[HSE06 hybrid DFT] quartz (SiO2) (P3221, No. 154), S_O-B_Si, charge +2, spin 1/2, about C1 symmetry, nucleus: O with 1 B at 1.33 Å and 1 Si at 1.65 Å, 2.96 Å from the atom with the most spin: ¹⁷O isotropic hyperfine coupling constant = -8.01 MHz, A_dip(¹⁷O) (A∥ = A_iso + 2A_dip) = -2.89 MHz, ¹⁷O NQCC = -6.15 MHz, asymmetry parameter η = 0.52, Voronoi spin population of the atom = 0.022 electrons, N_s↑ − N_s↓ in the atom's PAW sphere = 0.001 electrons
[HSE06 hybrid DFT] ZnO, S_O-S_O, charge +1, spin 1/2, about Cs symmetry, nucleus: O with 4 Zn at 1.93 to 1.99 Å, 3.36 Å from the atom with the most spin, mean of 4 alike (remark: this charge is never the stable one): ¹⁷O isotropic hyperfine coupling constant = -1.02 MHz, A_dip(¹⁷O) (A∥ = A_iso + 2A_dip) = -2.07 MHz, ¹⁷O NQCC = -0.65 MHz, asymmetry parameter η = 0.54, Voronoi spin population of the atom = 0.010 electrons, p-orbital spin population in the atom's PAW sphere = 0.010 electrons
[r2SCAN on HSE06 geometries] monoclinic ZrO2, Ti_Zr-N_O, charge +2, spin 1/2, on the O site with 3 Zr at a mean 2.09 Å, about C1 symmetry, nucleus: O with 3 Zr at 2.05 to 2.14 Å, 2.83 Å from the atom with the most spin (remark: in a test radical the isotropic part was over 25% off the all-electron value): ¹⁷O isotropic hyperfine coupling constant = -6.04 MHz, A_dip(¹⁷O) (A∥ = A_iso + 2A_dip) = -3.09 MHz
[PBEsol on HSE06 geometries] α-Al2O3 (R-3c), Rh on Al's site, charge -3, spin 1/2, about C1 symmetry, nucleus: O with 3 Al at 1.78 to 1.88 Å, 2.56 Å from the atom with the most spin (remark: this charge is never the stable one): ¹⁷O isotropic hyperfine coupling constant = -19.2 MHz, A_dip(¹⁷O) (A∥ = A_iso + 2A_dip) = -4.10 MHz, ¹⁷O NQCC = 2.60 MHz, Voronoi spin population of the atom = 0.030 electrons
[HSE06 hybrid DFT] tetragonal TiSrO3 (I4/mcm, No. 140), point defect Ag_Ti, charge 0, spin 1/2, about C1 symmetry, nucleus: O with 1 Ti at 1.96 Å, 1 Ag at 1.99 Å and 3 Sr at 2.62 to 2.82 Å, 1.99 Å from the atom with the most spin (remark: this charge is never the stable one; some of the distortion may be the host's own): ¹⁷O isotropic hyperfine coupling constant = -15.0 MHz, A_dip(¹⁷O) (A∥ = A_iso + 2A_dip) = -5.98 MHz, ¹⁷O NQCC = -7.95 MHz, asymmetry parameter η = 0.02, Voronoi spin population of the atom = 0.032 electrons, N_s↑ − N_s↓ in the atom's PAW sphere = 0.002 electrons
[PBEsol on HSE06 geometries] β-Ga2O3, Li_Ga-Fe_Ga, charge -1, spin 2, on the Ga site with 4 O at a mean 1.84 Å and the Ga site with 6 O at a mean 2.00 Å, about C1 symmetry, nucleus: O with 2 Ga at 1.84 to 1.85 Å and 1 Fe at 1.93 Å, 1.93 Å from the atom with the most spin: ¹⁷O isotropic hyperfine coupling constant = -16.2 MHz, A_dip(¹⁷O) (A∥ = A_iso + 2A_dip) = 2.11 MHz, ¹⁷O NQCC = 6.07 MHz, Voronoi spin population of the atom = 0.111 electrons
[r2SCAN on HSE06 geometries] α-quartz GeO2 (P3121, No. 152), F_O-Al_Ge, charge -1, spin 1/2, about C1 symmetry, nucleus: O with 2 Ge at 1.72 to 1.79 Å, 1.79 Å from the atom with the most spin (remark: this charge is never the stable one; in a test radical the isotropic part was over 25% off the all-electron value): ¹⁷O isotropic hyperfine coupling constant = -96.5 MHz, A_dip(¹⁷O) (A∥ = A_iso + 2A_dip) = -9.92 MHz
[DD-PBE0 on HSE06 geometries] hexagonal La2O3 (P-3m1), Hf on La's site next to a vacancy of La, charge -3, spin 1/2, about C1 symmetry, nucleus: O with 4 La at 2.32 to 2.45 Å, 4.65 Å from the atom with the most spin (remark: not fully relaxed; probably depends on the cell's size): ¹⁷O isotropic hyperfine coupling constant = -2.15 MHz, A_dip(¹⁷O) (A∥ = A_iso + 2A_dip) = -4.07 MHz, ¹⁷O NQCC = 1.02 MHz, Voronoi spin population of the atom = 0.078 electrons
[DD-PBE0 on HSE06 geometries] monoclinic HfO2, Cu_i-Ba_Hf, charge +1, spin 1, about C1 symmetry, nucleus: O with 1 Cu at 1.93 Å and 3 Hf at 2.11 to 2.22 Å, 1.93 Å from the atom with the most spin: ¹⁷O isotropic hyperfine coupling constant = -19.5 MHz, A_dip(¹⁷O) (A∥ = A_iso + 2A_dip) = -8.48 MHz, ¹⁷O NQCC = -3.30 MHz, Voronoi spin population of the atom = 0.094 electrons
[r2SCAN on HSE06 geometries] ordered Hf0.5Zr0.5O2 (Pc, No. 7), O_i-W_Hf, polar orthorhombic phase, Hf and Zr in alternate (001) planes, charge -2, spin 1, about C1 symmetry, nucleus: O with 1 W at 2.08 Å, 2 Zr at 2.13 to 2.30 Å and 1 Hf at 2.24 Å, 2.08 Å from the atom with the most spin (remark: in a test radical the isotropic part was over 25% off the all-electron value): ¹⁷O isotropic hyperfine coupling constant = -3.72 MHz, A_dip(¹⁷O) (A∥ = A_iso + 2A_dip) = 2.44 MHz
[r2SCAN on HSE06 geometries] HfSiO4 (I41/amd), P on Si's site next to interstitial H, charge -1, spin 1/2, about C1 symmetry, nucleus: O with 1 Si at 1.63 Å and 2 Hf at 2.12 to 2.27 Å, 3.17 Å from the atom with the most spin (remark: this charge is never the stable one; in a test radical the isotropic part was over 25% off the all-electron value): ¹⁷O isotropic hyperfine coupling constant = -20.2 MHz, A_dip(¹⁷O) (A∥ = A_iso + 2A_dip) = -3.35 MHz
[HSE06 hybrid DFT] ZrSiO4 (I41/amd), F on O's site next to a vacancy of Zr, charge 0, spin 1/2, about C1 symmetry, nucleus: O with 1 Si at 1.69 Å and 1 Zr at 2.41 Å, with the most spin (remark: this charge is never the stable one): ¹⁷O isotropic hyperfine coupling constant = -39.7 MHz, A_dip(¹⁷O) (A∥ = A_iso + 2A_dip) = -132 MHz, ¹⁷O NQCC = -14.9 MHz, asymmetry parameter η = 0.31, Voronoi spin population of the atom = 0.897 electrons, N_s↑ − N_s↓ in the atom's PAW sphere = 0.011 electrons
[PBEsol on HSE06 geometries] MgO, H_i-N_O, charge -1, spin 1/2, about Cs symmetry, nucleus: O with 1 H at 1.98 Å and 6 Mg at 2.05 to 2.19 Å, 1.98 Å from the atom with the most spin (remark: this charge is never the stable one): ¹⁷O isotropic hyperfine coupling constant = -67.4 MHz, A_dip(¹⁷O) (A∥ = A_iso + 2A_dip) = -14.9 MHz, ¹⁷O NQCC = -0.20 MHz, Voronoi spin population of the atom = 0.093 electrons
[r2SCAN on HSE06 geometries] ZnGaInO4 (P2/m, No. 10), Zn_Ga-Li_Zn, Ga and Zn ordered in rows, charge -1, spin 1/2, about C1 symmetry, nucleus: O with 1 Li at 1.95 Å and 2 Zn at 1.97 to 2.01 Å, with the most spin (remark: in a test radical the isotropic part was over 25% off the all-electron value): ¹⁷O isotropic hyperfine coupling constant = -101 MHz, A_dip(¹⁷O) (A∥ = A_iso + 2A_dip) = -121 MHz
[PBEsol on HSE06 geometries] bixbyite In2O3 (Ia-3), Mg on In's site next to interstitial F, charge -1, spin 1/2, on the In site with 6 O at a mean 2.18 Å, about C1 symmetry, nucleus: O with 3 In at 2.12 to 2.18 Å and 1 Mg at 2.19 Å, 2.61 Å from the atom with the most spin (remark: a lower, rearranged state exists): ¹⁷O isotropic hyperfine coupling constant = -14.3 MHz, A_dip(¹⁷O) (A∥ = A_iso + 2A_dip) = -21.2 MHz, ¹⁷O NQCC = 1.48 MHz, Voronoi spin population of the atom = 0.134 electrons
[r2SCAN on HSE06 geometries] rutile SnO2, point defect Mn_Sn, charge 0, spin 3/2, about D2h symmetry, nucleus: O with 3 Sn at 2.06 to 2.08 Å, 4.62 Å from the atom with the most spin, mean of 2 alike (remark: in a test radical the isotropic part was over 25% off the all-electron value): ¹⁷O isotropic hyperfine coupling constant = 0.33 MHz, A_dip(¹⁷O) (A∥ = A_iso + 2A_dip) = 0.23 MHz